formula; space group; system; method; remark; result
fluorite-type CoSi2; Fm-3m; (001) top surface, current in that plane and perpendicular to [110], single crystal with fully diffuse surfaces; r2SCAN + a Boltzmann size-effect model; "not checked against measurements; its bulk resistivity comes from a calculation that missed its lab check"; "ρ_film (5 nm, 295 K) 17.0 μΩ·cm; ρ_film (10 nm, 295 K) 13.0 μΩ·cm; ρ_film (20 nm, 295 K) 10.9 μΩ·cm"
corundum (Al2O3); -; N at an interstitial site, charge -3, no free-carrier scattering, 1e20 defects/cm³; PBEsol (partly with r2SCAN force constants) + T-matrix and Boltzmann transport; "the same calculation in r2SCAN missed its lab check on dopants that give free carriers; the defect's scattering is probably a little low"; "average defect scattering rate of 2 THz phonons from the force-constant difference alone 0.88 ns⁻¹; average defect scattering rate of 3 THz phonons from the force-constant difference alone 5.5 ns⁻¹; average defect scattering rate of 4 THz phonons from the force-constant difference alone 32 ns⁻¹; average defect scattering rate of 6 THz phonons from the force-constant difference alone 260 ns⁻¹; average defect scattering rate of 8 THz phonons from the force-constant difference alone 230 ns⁻¹; average defect scattering rate of 12 THz phonons from the force-constant difference alone 260 ns⁻¹"
bare Si(100), with buckled dimers (p(2×2)); -; "surface Si atom (bonded to 3 Si, and to Cl of the adsorbate; 0.3 Å below the adsorbate-free surface's top heavy atom; one of 2 alike) beside reacted NbCl5 (split into Cl2Nb (on Si) and 3 × Cl (on Si)), coverage 0.85 per nm²"; r2SCAN on r2SCAN+rVV10 geometries; other products may be lower; "Bader effective charge of silicon in the ground state 0.60 e; Bader charge on Si in the core-hole state, including the charge of the hole -0.50 e; range of initial-state Si 2p3/2 core-level shifts among like atoms (max − min) 0.22 eV"
NH2/NH-terminated amorphous Si3N4 (4.3 NH2/nm², 4.3 NH/nm²); -; "reaction [C11H19O2]* + Ru(EtCp)2 → EtCp* + [C11H19O2]Ru(EtCp) (Ru(EtCp)2 = bis(ethylcyclopentadienyl)ruthenium) at a full inhibitor layer of 2,2,6,6-tetramethyl-3,5-heptanedione (enol) (bound by Hthd + NH2* → C11H19O2* + NH3; 1.7 per nm²), less one molecule per cell,, 1.16 nm² cell, gas at 10 Pa"; transition-state theory on HSE06-D3(BJ)//r2SCAN+rVV10; "not checked against measurements; crowded by its periodic images; from a constrained structure, not a true saddle; its edge-sharing tetrahedra may be unusually reactive; one patch of a glass that a learned potential made; the reference layer relaxed to a lower form; the slab has a lower form; with estimated vibrations"; log10 of the rate constant from the adsorbed state in s⁻¹ at 250 °C -61.0
the gas-phase dissociative electron attachment e⁻ + CHBr3 → CBr3 + H⁻; -; -; ωB97M-V//ωB97X-D3(BJ); not checked against measurements; reaction threshold energy from thermochemistry at 0 K 3.22 eV
non-crystalline Ga-Zn oxide of metal composition Ga:Zn = 1:1; -; "Zn atom (bonded to 5 O; 3.05 Å from the defect) at an O vacancy holding one H (charge -1; as H on metal; the missing O was bonded to 2 Ga and 2 Zn; nearest metals Zn at 1.9 Å, Ga at 2.1 Å, Ga at 2.1 Å, Zn at 2.2 Å and Zn at 3.2 Å)"; DFT (r2SCAN); "such values missed their lab check; a learned potential made the glass; metals trap two of the electrons, and in HSE06 such forms are almost never as stable as charge +1"; "zinc-67 quadrupolar coupling C_Q -15.8 MHz; asymmetry parameter η of the electric field gradient tensor 0.84"
Ru(MeCp)2 adsorbed on Ru(0001); -; -; r2SCAN+rVV10//rev-vdW-DF2; the same calculation in rev-vdW-DF2 missed its lab check on binding energies; "ΔG_ads (harmonic approximation, 200 °C, 10 Pa) -0.36 eV; ΔG_ads (harmonic approximation, 300 °C, 10 Pa) -0.09 eV; ΔG_ads (harmonic approximation, 400 °C, 10 Pa) 0.18 eV"
the gas-phase dissociative electron attachment e⁻ + BI → B + I⁻; -; -; PBE0-D3(BJ)//ωB97X-D3(BJ); not checked against measurements; reaction threshold energy from thermochemistry at 0 K 0.51 eV
gaseous CH2NMe2; -; name: dimethylaminomethyl radical; r2SCAN-D4//ωB97X-D3(BJ); "this method's mean absolute error is over its lab check's limit; the ion is at best metastable"; adiabatic EA -0.41 eV
SiHF3 adsorbed on Ni/Si-terminated NiSi(010) (axes b < a < c); -; -; r2SCAN+rVV10//rev-vdW-DF2; "the same calculation in rev-vdW-DF2 missed its lab check on binding energies; some starts fell apart, so it may be short-lived"; "ΔG_ads (harmonic approximation, 200 °C, 10 Pa) 0.58 eV; ΔG_ads (harmonic approximation, 300 °C, 10 Pa) 0.82 eV; ΔG_ads (harmonic approximation, 400 °C, 10 Pa) 1.05 eV"
a-InGaZnO4 (cooling rate 3 K/ps); -; Zn atom (bonded to 5 O at 1.97 to 2.28 Å), defect-free, quenched sample 3; HSE06 on r2SCAN geometries; "such values missed their lab check; a learned potential made the glass"; zinc-67 quadrupolar coupling C_Q 18.6 MHz
gas-phase oxidative addition of Si2H6 to [Rh(acac)(cod)] to give [Rh(SiH3)2(acac)(cod)]; -; acac: acetylacetonate, cod: 1,5-cyclooctadiene; PBE0-D3(BJ)//ωB97X-D3(BJ); the same calculation in ωB97M-V missed its lab check on activation energies; ΔH‡(298 K) relative to separated reactants on the singlet surface 42.7 kJ/mol
α-cristobalite SiO2(101) surface with 4.9 single silanol groups per nm²; -; "N atom (in C4H13N2Si; bonded to 2 C and Si; accepting an H bond from O) of the adsorbed product of the step O-H* + SiH(NMe2)3 → O-SiH(NMe2)2* + HNMe2, coverage 0.61 per nm²"; HSE06 ΔSCF on r2SCAN+rVV10 geometries; "its lab check passed, but had no case like this; the product may have lower forms"; binding energy Eb of the nitrogen 1s level with respect to the vacuum level of the surface without adsorbates (calibrated to one measured line) 404.55 eV
Cu2O(100) with 5.6 bridging OH per nm² (a model of copper's native oxide); -; "reaction SiMe3(NMe2) → SiMe3* + NMe2* (with further changes of bonds; SiMe3(NMe2) = (dimethylamino)trimethylsilane), 1.43 nm² cell"; optB88-vdW//r2SCAN+rVV10; "not checked against measurements; other bonds change too"; energy of the adsorbed products relative to the separated reactants -1.39 eV
Br⁻ production by DEA to gas-phase MnBr(CO)2 with Mn(CO)2 as the neutral fragment; -; -; r2SCAN-D4//ωB97X-D3(BJ); not checked against measurements; reaction threshold energy from thermochemistry at 0 K -0.07 eV
Ta; #229; pair of hydrogen and nitrogen interstitials, 108-site supercell, 2.57 Å apart, sharing 2 host neighbours, H beside 4 Ta, N beside 6 Ta; RPBE on rescaled r2SCAN geometries; not checked against measurements; Eb (positive if bound) -0.077 eV
aqueous cleavage of the Si-As bond of SiH2(OH)-AsH2 (a cluster model of arsenic-doped silicon) by HF; -; 3 further explicit waters, etchant at 1 mol/L, associative path; ωB97M-V/SMD//B3LYP-D4; this method missed its lab check; "gas-phase electronic energy term in the Gibbs free energy barrier ΔG‡ at 25 °C 20.6 kJ/mol; continuum solvation contribution to ΔG‡ at 25 °C -9.3 kJ/mol; zero-point energy contribution to the Gibbs free energy of activation at 25 °C -2.6 kJ/mol; thermal enthalpy term ΔH‡_therm of the Gibbs energy of activation at 25 °C 0.1 kJ/mol; entropy correction (-TΔS) to the Gibbs activation energy at 25 °C 48.2 kJ/mol"
amorphous 5:1:6 indium-gallium-zinc oxide; -; "O atom (bonded to 3 In and 1 Ga; to 2 In, 1 Ga and 1 Zn without the defect; 2.73 Å from the defect) at interstitial H (charge -1; as H on metal; nearest metals Zn at 1.7 Å, Zn at 1.8 Å, In at 2.6 Å, In at 2.9 Å and Ga at 3.0 Å)"; DFT (r2SCAN); "such values missed their lab check; a learned potential made the glass; usually not the lowest form at this charge; the sign means little, as η is near 1"; "NQCC C_Q for ¹⁷O 1.70 MHz; asymmetry parameter η of the electric field gradient tensor 0.94"
the gas-phase dissociation C6F12O → CF3CFC(O)CF(CF3)2 + F; -; parent molecule: perfluoro(2-methyl-3-pentanone); ωB97M-V//ωB97X-D3(BJ); not checked against measurements; bond dissociation energy at 0 K 4.53 eV
TaP; I41md; free-standing 0.6 nm diameter [100] nanowire, 6 atoms per repeat, as Ta3P3, 300 K, current along the wire; PBEsol on rescaled r2SCAN geometries; not checked against measurements; "ballistic quantum conductance at ΔEF = -0.2 eV 5.00 G₀; ballistic quantum conductance at ΔEF = -0.1 eV 5.00 G₀; ballistic quantum conductance at ΔEF = +0.1 eV 4.99 G₀; ballistic quantum conductance at ΔEF = +0.2 eV 4.78 G₀"
aqueous [Fe(C3H3NS)(H2O)5]³⁺ ion; -; "octahedral, sextet, ligand bound by 1 ring N; ligand, in any protonation state: thiazole"; ωB97M-V/SMD//B3LYP-D4 with no outer waters; -; "IAO partial charge of Fe 2.00 e; intrinsic atomic orbital charge on the thiazole ligand 0.21 e; mean net charge per inner-sphere water molecule in the intrinsic atomic orbital basis 0.16 e; max q_IAO(H) 0.459 e; Fe spin population 4.40"
Si0.5Ge0.5(100)-2×1 surface with one hydrogen atom bonded to each end of every dimer; -; reaction Ge-H* + SiHCl3 → Ge-SiHCl2* + HCl, 1.22 nm² cell; rev-vdW-DF2//r2SCAN+rVV10; "r2SCAN+rVV10 missed its lab check on barriers; one random arrangement of the alloy; other bonds change too"; "Ea from the adsorbed state 1.60 eV; apparent barrier (transition state vs. separated reactants) 1.30 eV"
reaction CH3C(O)CHC(CH2)O* + O* → CH2C(O)CHC(CH2)O* + OH* on the Mo(321) surface; -; -; rev-vdW-DF2; not checked against measurements; reaction energy at infinite separation of the adsorbed species 0.41 eV
transfer of one fluorine atom from adsorbed MoF6 to the Mo/N-terminated β-Mo2N(001) surface to leave adsorbed MoF5; -; -; r2SCAN+rVV10//rev-vdW-DF2; "this method puts whole depositions too far uphill; may include the slab's own magnetism"; reaction energy at infinite separation of the adsorbed species -2.28 eV